First-principles data

Task: estimate the r2SCAN result for lithium scandium neptunium sulfide (Li2Sc2NpS6) (C2/m).
Answer: average volume of lithium atoms by Bader partitioning 3.9 Å3, average volume of scandium atoms by Bader partitioning 10.1 Å3, average volume of neptunium atoms by Bader partitioning 18.5 Å3 and average volume of sulfur atoms by Bader partitioning 30.3 Å3

Task: estimate the r2SCAN result for radium scandium rhenium oxide (Ra2ScReO6) (Fm-3m).
Answer: average volume of radium atoms by Bader partitioning 23.5 Å3, average volume of scandium atoms by Bader partitioning 8.6 Å3, average volume of rhenium atoms by Bader partitioning 10.2 Å3 and average volume of oxygen atoms by Bader partitioning 12.6 Å3

Q: What does r²SCAN+rVV10 give for Mg3CdPo4 (P-43m)?
A: The average volume of magnesium atoms by Bader partitioning is 8.3 Å3, the average volume of cadmium atoms by Bader partitioning is 26.4 Å3 and the average volume of polonium atoms by Bader partitioning is 60.5 Å3.

Q: What does r²SCAN+U+rVV10 give for CsKMn2Cl6 (C2/c)?
A: The average volume of cesium atoms by Bader partitioning is 38.6 Å3, the average volume of potassium atoms by Bader partitioning is 20.6 Å3, the average volume of manganese atoms by Bader partitioning is 14.5 Å3 and the average volume of chlorine atoms by Bader partitioning is 37.1 Å3.

Task: estimate the r2SCAN result for La3RhGe2 (Pnma).
Answer: average volume of lanthanum atoms by Bader partitioning 24.9 Å3, average volume of rhodium atoms by Bader partitioning 23.3 Å3 and average volume of germanium atoms by Bader partitioning 31.0 Å3

Task: estimate the r2SCAN result for the Mg-Ag-Ga compound Mg5Ag2Ga (Pbam).
Answer: average volume of magnesium atoms by Bader partitioning 7.3 Å3, average volume of silver atoms by Bader partitioning 39.4 Å3 and average volume of gallium atoms by Bader partitioning 37.7 Å3

Q: What does r2SCAN give for rhodium titanium sulfide (RhTi4S8) (C2/m)?
A: The average volume of rhodium atoms by Bader partitioning is 14.4 Å3, the average volume of titanium atoms by Bader partitioning is 8.9 Å3 and the average volume of sulfur atoms by Bader partitioning is 22.6 Å3.

Q: What does r2SCAN give for the Pd-Cu-Sn compound Pd6Cu3Sn (P2_1/m)?
A: The average volume of palladium atoms by Bader partitioning is 15.9 Å3, the average volume of copper atoms by Bader partitioning is 11.3 Å3 and the average volume of tin atoms by Bader partitioning is 15.3 Å3.